First-principles data

crystal	space group	case	method	remark	substitutional energy [eV]
LuBiO₃	Cc	point defect Sb_Bi (3-fold site), 1 in 8	SevenNet-l3i5 (machine-learned potential)	doubtful	-0.20
LaPt₄Ag	F4̄3m	point defect Pd_Pt, 1 in 16	GGA-PBEsol	-	0.22
InGa₂B₂As₅	R3m	point defect Al_B (site 2 of 2), 1 in 8	PET-OMat-S (machine-learned potential)	-	-2.01
B₅N₄As	Imm2	point defect Ge_B (next to 3 N), 1 in 25	HSE	doubtful: the cell isn't fully relaxed	5.82
Ta2N	P-31m	Na substituting for Ta, 1 in 18	rev-vdW-DF2	doubtful: it includes the strain energy of another functional's geometry	2.46
CdHg₂Te₃	Pmm2	point defect Se_Te (site 2 of 4), 1 in 12	r²SCAN	-	-0.05
Cu2ZnSnSe4	I-42m	Au substituting for Cu, 1 in 8	r²SCAN+rVV10	-	0.91
Y₂Zn₅Si	P2₁/m	point defect Cu_Zn (3-fold site), 1 in 20	GGA-PBEsol	-	0.20
Fe5Si3	P63/mcm	Co substituting for Si, 1 in 12	HSE	doubtful: the cells may differ in a second way, such as a distortion that only some of them made, so their differences needn't come from the stated change	-0.08
IrB3	P63/mmc	C substituting for B (6-fold site), 1 in 54	r²SCAN	-	2.49
Ti4MnIr	P4/mmm	Co substituting for Ir, 1 in 4	PET-OMat-S (machine-learned potential)	-	1.14
La₂Ru₃Ni	R3̄m	point defect Sr_La, 1 in 8	MACE-MPA-0 (machine-learned potential)	-	1.32
AlB2-type NbB2	P6/mmm	Cd substituting for Nb, 1 in 8	MACE-MPA-0 (machine-learned potential)	-	4.70
AgCuPS₄	I4̄	point defect As_P, 1 in 5	GGA-PBEsol	-	1.08
MgCd₂Zn₃O₆	Pm	point defect Hg_Cd (site 1 of 2), 1 in 4	MACE-MPA-0+D3(BJ) (machine-learned potential)	-	1.65
Ga₂AlBAs₄	Cm	point defect C_As (site 1 of 4), 1 in 36	r²SCAN+D3(BJ)	doubtful	1.62
Sb₄Te₃	C2/m	point defect Mo_Sb (site 4 of 4), 1 in 24	MS-B86bl	doubtful: it includes the strain energy of another functional's geometry	0.78
Ti₆Al₂N	P3̄m1	point defect Ga_Al, 1 in 6	GGA-PBEsol	-	-0.29
Au5CuBi	P4/mmm	Zn substituting for Cu, 1 in 4	r²SCAN+rVV10	-	-0.43
ω-Ti	-	point defect Al_Ti (14-fold site), 1 in 36	r²SCAN+D3(BJ)-ATM	-	-0.93
Nb₃Au₂	I4/mmm	point defect Cu_Au, 1 in 10	r²SCAN+SOC	-	0.53
SrMg4AgZn2	R-3m	In substituting for Ag, 1 in 4	AM05	doubtful: it includes the strain energy of another functional's geometry	0.28
Y₆PdIn₂	P6̄2m	point defect Zr_Y (14-fold site), 1 in 18	HSE	-	0.57
hexagonal MgB₂	-	point defect Be_Mg, 1 in 24	GGA-PBEsol	-	1.13
TlCuHfS3	Cmcm	Bi substituting for Hf, 1 in 6	SevenNet-l3i5 (machine-learned potential)	-	4.33
LaPd₄Se₂	P4₂/mnm	point defect K_La, 1 in 4	GGA-PBEsol	doubtful	2.72
AgCuAsO₄	I4̄	point defect Pb_Ag, 1 in 4	r²SCAN	-	-1.38
ZrV2B2	I4/mmm	Nb substituting for V, 1 in 10	r²SCAN+SOC	-	0.68
Zn4HfSnO8	P2/m	S substituting for O (next to 2 Sn and 2 Zn), 1 in 16	HSE	-	2.74
6R-CaSi₂	-	point defect Sr_Ca, 1 in 8	LAK	doubtful: it includes the strain energy of another functional's geometry	0.11
In₂GaP₃	P2₁	point defect Pb_In (site 2 of 2), 1 in 8	PET-MAD-S 1.6 (machine-learned potential)	-	1.39
Al	I4/mmm	Pb substituting for Al, 1 in 36	PET-OMat-S (machine-learned potential)	-	1.47